Simulation summary

- indium gallium oxide (amorphous, 1 In per 5 Ga), O atom (bonded to 1 In and 2 Ga; 2.40 Å from the defect) at an O vacancy (charge 0; the missing O was bonded to 3 Ga; nearest metals Ga at 1.5 Å, Ga at 1.5 Å, Ga at 3.4 Å, Ga at 3.7 Å and Ga at 3.7 Å): r2SCAN (remark: such values missed their lab check; a learned potential made the glass; includes a lasting rearrangement of the glass) ¹⁷O C_Q 4.03 MHz, asymmetry parameter η of the electric field gradient tensor 0.72
- indium zinc oxide (amorphous, 5 In per 1 Zn), O atom (bonded to 3 In; 3.52 Å from the defect) at an O vacancy holding two H (charge +2; as one H on metal and a hydroxyl; the missing O was bonded to 3 In; nearest metals In at 2.0 Å, In at 2.1 Å, In at 2.3 Å, Zn at 3.4 Å and In at 3.6 Å): r2SCAN (remark: such values missed their lab check; a learned potential made the glass) ¹⁷O C_Q 3.68 MHz, asymmetry parameter η of the electric field gradient tensor 0.61
- amorphous In-Ga-Zn oxide (In:Ga:Zn = 1:3:2), O atom (bonded to 1 Ga and 3 Zn; 2.91 Å from the defect) at an O vacancy holding two H (charge 0; as two H on metals; the missing O was bonded to 1 Ga and 3 Zn; nearest metals Zn at 1.7 Å, Zn at 2.0 Å, Ga at 2.3 Å, Zn at 2.9 Å and Ga at 3.2 Å): LAK on r²SCAN geometries (remark: such values missed their lab check; a learned potential made the glass; the sign means little, as η is near 1) ¹⁷O C_Q -2.67 MHz
- gallium zinc oxide (amorphous, 5 Ga per 1 Zn), O atom (bonded to 3 Ga; 2.86 Å from the defect) at an O vacancy holding two H (charge 0; as two H on metals; the missing O was bonded to 3 Ga; nearest metals Ga at 1.8 Å, Ga at 2.1 Å, Ga at 2.2 Å, Ga at 3.1 Å and Zn at 3.4 Å): HSE06 on r²SCAN geometries (remark: such values missed their lab check; a learned potential made the glass) ¹⁷O C_Q 5.40 MHz
- gallium zinc oxide (amorphous, 2 Ga per 1 Zn), O atom (bonded to 2 Ga and 1 Zn at 1.80 to 2.00 Å), melt-quench model no. 3, without defects: r2SCAN (remark: such values missed their lab check; a learned potential made the glass) ¹⁷O C_Q 5.96 MHz, asymmetry parameter η of the electric field gradient tensor 0.16
- a-In–Ga–Zn–O with cation ratio In:Ga:Zn = 3:2:1, O atom (bonded to 3 In and 1 Zn; 3.93 Å from the defect) at an O vacancy with one H 2.0 Å away (charge -1; as H on metal; the missing O was bonded to 3 In and 1 Ga; the metals nearest to the vacant site are Ga at 1.8 Å, In at 1.8 Å, In at 2.2 Å, In at 2.4 Å and Ga at 3.8 Å): LAK on r²SCAN geometries (remark: such values missed their lab check; a learned potential made the glass; it may ionize in a larger cell; metals trap two of the electrons, and in HSE06 such forms are almost never as stable as charge +1) ¹⁷O C_Q 3.08 MHz
- a-In–Ga–Zn–O with cation ratio In:Ga:Zn = 3:1:1, O atom (bonded to 3 In; to 4 In without the defect; 3.27 Å from the defect) at an O vacancy (charge 0; the missing O was bonded to 2 In, 1 Ga and 1 Zn; nearest metals Ga at 1.4 Å, In at 2.0 Å, In at 2.2 Å, Zn at 2.6 Å and Ga at 3.2 Å): r2SCAN (remark: such values missed their lab check; a learned potential made the glass; it may ionize in a larger cell) ¹⁷O C_Q 4.01 MHz, asymmetry parameter η of the electric field gradient tensor 0.29
- am-In<sub>2</sub>O<sub>3</sub>, O atom (bonded to 3 In; 3.19 Å from the defect) at an O vacancy with one H 2.8 Å away (charge -1; as H on metal; the missing O was bonded to 4 In; the metals nearest to the vacant site are In at 1.8 Å, In at 2.1 Å, In at 2.1 Å, In at 2.6 Å and In at 3.7 Å): r2SCAN (remark: such values missed their lab check; a learned potential made the glass; it may ionize in a larger cell; metals trap two of the electrons, and in HSE06 such forms are almost never as stable as charge +1) ¹⁷O C_Q 5.39 MHz, asymmetry parameter η of the electric field gradient tensor 0.14
- amorphous In-Zn oxide (In:Zn = 2:1), O atom (bonded to 2 In and 2 Zn; 2.74 Å from the defect) at an O vacancy with one H 4.4 Å away (charge -1; as H on metal; the missing O was bonded to 2 In and 2 Zn; the metals nearest to the vacant site are In at 1.8 Å, In at 2.0 Å, Zn at 2.2 Å, Zn at 3.2 Å and In at 3.5 Å): HSE06 on r²SCAN geometries (remark: such values missed their lab check; a learned potential made the glass; the structure isn't a minimum in HSE06; it may ionize in a larger cell; metals trap two of the electrons, and in HSE06 such forms are almost never as stable as charge +1) ¹⁷O C_Q -1.74 MHz
- am-Ga<sub>2</sub>O<sub>3</sub>, O atom (bonded to 3 Ga; 3.69 Å from the defect) at an O vacancy holding one H (charge +1; as H on metal; the missing O was bonded to 3 Ga; nearest metals Ga at 1.9 Å, Ga at 1.9 Å, Ga at 2.2 Å, Ga at 3.2 Å and Ga at 3.4 Å): HSE06 on r²SCAN geometries (remark: such values missed their lab check; a learned potential made the glass) ¹⁷O C_Q 6.96 MHz
- indium gallium oxide (amorphous, 2 In per 1 Ga), O atom (bonded to 1 In and 2 Ga; 3.73 Å from the defect) at interstitial H (charge +1; as a hydroxyl; nearest metals In at 2.3 Å, In at 2.6 Å, In at 2.7 Å, In at 2.7 Å and Ga at 3.0 Å): HSE06 on r²SCAN geometries (remark: such values missed their lab check; a learned potential made the glass) ¹⁷O C_Q 5.40 MHz
- gallium zinc oxide (amorphous, 1 Ga per 5 Zn), O atom (bonded to 4 Zn; 3.04 Å from the defect) at an O vacancy holding two H (charge 0; as two H on metals; the missing O was bonded to 2 Ga and 1 Zn; nearest metals Ga at 1.8 Å, Zn at 2.0 Å, Ga at 2.8 Å, Zn at 3.2 Å and Zn at 3.3 Å): HSE06 on r²SCAN geometries (remark: such values missed their lab check; a learned potential made the glass; includes a lasting rearrangement of the glass) ¹⁷O C_Q 1.74 MHz
- amorphous In-Ga-Zn oxide (In:Ga:Zn = 2:1:3), O atom (bonded to 2 In, 1 Ga and 1 Zn; 3.74 Å from the defect) at interstitial H (charge -1; as H on metal; nearest metals In at 1.9 Å, In at 2.0 Å, In at 3.0 Å, Zn at 3.5 Å and Zn at 3.6 Å): r2SCAN (remark: such values missed their lab check; a learned potential made the glass; usually not the lowest form at this charge; includes a lasting rearrangement of the glass) ¹⁷O C_Q -1.76 MHz, asymmetry parameter η of the electric field gradient tensor 0.57
- a-In–Ga–Zn–O with cation ratio In:Ga:Zn = 4:1:1, O atom (bonded to 3 In and 1 Ga; 3.92 Å from the defect) at an O vacancy (charge +2; the missing O was bonded to 2 In and 1 Zn; nearest metals Zn at 1.9 Å, In at 1.9 Å, In at 2.3 Å, In at 3.1 Å and In at 3.2 Å): LAK on r²SCAN geometries (remark: such values missed their lab check; a learned potential made the glass) ¹⁷O C_Q 1.59 MHz
- gallium zinc oxide (amorphous, 1 Ga per 2 Zn), O atom (bonded to 4 Zn; 3.73 Å from the defect) at an O vacancy holding two H (charge +2; as one H on metal and a hydroxyl; the missing O was bonded to 1 Ga and 3 Zn; nearest metals Ga at 1.7 Å, Zn at 2.3 Å, Zn at 2.8 Å, Zn at 3.0 Å and Zn at 3.4 Å): LAK on r²SCAN geometries (remark: such values missed their lab check; a learned potential made the glass) ¹⁷O C_Q 3.66 MHz
- amorphous Ga-Zn oxide (Ga:Zn = 1:1), O atom (bonded to 2 Ga and 1 Zn at 1.81 to 1.96 Å), defect-free, quenched sample 5: HSE06 on r²SCAN geometries (remark: such values missed their lab check; a learned potential made the glass) ¹⁷O C_Q 4.99 MHz
- amorphous In-Ga-Zn oxide (In:Ga:Zn = 2:1:2), O atom (bonded to 3 In and 1 Zn at 1.96 to 2.45 Å), defect-free, quenched sample 7: r2SCAN (remark: such values missed their lab check; a learned potential made the glass; the sign means little, as η is near 1) ¹⁷O C_Q -1.86 MHz, asymmetry parameter η of the electric field gradient tensor 0.90
- amorphous In-Ga-Zn oxide (In:Ga:Zn = 2:3:1), O atom (of a hydroxyl; neighbours Zn at 1.88 Å (which has 4 O), In at 2.11 Å (6 O); H at 0.980 Å; 0.98 Å from the defect) at interstitial H (charge -1; as a hydroxyl; nearest metals Zn at 2.3 Å, Ga at 2.5 Å, In at 2.7 Å, In at 3.0 Å and Ga at 3.1 Å): r2SCAN (remark: such values missed their lab check; a learned potential made the glass; it may ionize in a larger cell; metals trap two of the electrons, and in HSE06 such forms are almost never as stable as charge +1; includes a lasting rearrangement of the glass; the sign means little, as η is near 1) ¹⁷O C_Q 5.49 MHz, asymmetry parameter η of the electric field gradient tensor 0.93
- a-In–Ga–Zn–O with cation ratio In:Ga:Zn = 1:4:1, O atom (bonded to 1 Ga and 2 Zn; 1.68 Å from the defect) at interstitial H (charge -1; as a hydroxyl; nearest metals Ga at 2.4 Å, Zn at 2.5 Å, Ga at 2.8 Å, In at 2.8 Å and Zn at 3.0 Å): r2SCAN (remark: such values missed their lab check; a learned potential made the glass; metals trap two of the electrons, and in HSE06 such forms are almost never as stable as charge +1) ¹⁷O C_Q -2.54 MHz, asymmetry parameter η of the electric field gradient tensor 0.72
- indium gallium oxide (amorphous, 1 In per 2 Ga), O atom (bonded to 1 In and 2 Ga; 2.72 Å from the defect) at an O vacancy (charge +2; the missing O was bonded to 3 In and 1 Ga; nearest metals Ga at 2.3 Å, In at 2.3 Å, In at 2.4 Å, In at 2.7 Å and Ga at 2.9 Å): r2SCAN (remark: such values missed their lab check; a learned potential made the glass) ¹⁷O C_Q 4.95 MHz, asymmetry parameter η of the electric field gradient tensor 0.76
- amorphous In-Zn oxide (In:Zn = 1:2), O atom (bonded to 1 In and 3 Zn; 2.82 Å from the defect) at an O vacancy (charge +2; the missing O was bonded to 2 In and 2 Zn; nearest metals Zn at 2.2 Å, Zn at 2.7 Å, In at 2.8 Å, In at 3.0 Å and Zn at 3.1 Å): LAK on r²SCAN geometries (remark: such values missed their lab check; a learned potential made the glass; the sign means little, as η is near 1) ¹⁷O C_Q -2.22 MHz
- a-InGaZnO<sub>4</sub> model prepared by cooling at 270 K/ps, O atom (bonded to 1 In and 2 Ga; 3.29 Å from the defect) at an O vacancy (charge +2; the missing O was bonded to 1 In, 1 Ga and 1 Zn; nearest metals Zn at 1.9 Å, In at 2.2 Å, Zn at 2.5 Å, Ga at 3.1 Å and Zn at 3.4 Å): r2SCAN (remark: such values missed their lab check; a learned potential made the glass; includes a lasting rearrangement of the glass; the sign means little, as η is near 1) ¹⁷O C_Q 4.49 MHz, asymmetry parameter η of the electric field gradient tensor 0.91
- indium zinc oxide (amorphous, 1 In per 1 Zn), O atom (bonded to 4 Zn; 3.49 Å from the defect) at an O vacancy (charge +2; the missing O was bonded to 1 In and 2 Zn; nearest metals Zn at 2.0 Å, In at 2.1 Å, Zn at 2.4 Å, Zn at 3.4 Å and Zn at 3.4 Å): r2SCAN (remark: such values missed their lab check; a learned potential made the glass; includes a lasting rearrangement of the glass) ¹⁷O C_Q -1.79 MHz, asymmetry parameter η of the electric field gradient tensor 0.69
- a-In–Ga–Zn–O with cation ratio In:Ga:Zn = 1:3:6, O atom (bonded to 1 In, 1 Ga and 1 Zn; 3.93 Å from the defect) at interstitial H (charge -1; as H on metal; nearest metals In at 1.8 Å, Zn at 1.9 Å, Zn at 2.5 Å, Zn at 3.0 Å and Zn at 3.0 Å): r2SCAN (remark: such values missed their lab check; a learned potential made the glass; usually not the lowest form at this charge) ¹⁷O C_Q 3.72 MHz, asymmetry parameter η of the electric field gradient tensor 0.10
- amorphous In-Ga oxide (In:Ga = 1:1), O atom (bonded to 3 In; 3.41 Å from the defect) at an O vacancy holding one H (charge +1; as H on metal; the missing O was bonded to 1 In and 2 Ga; nearest metals Ga at 1.9 Å, Ga at 1.9 Å, In at 2.4 Å, In at 3.4 Å and Ga at 3.5 Å): HSE06 on r²SCAN geometries (remark: such values missed their lab check; a learned potential made the glass) ¹⁷O C_Q 5.80 MHz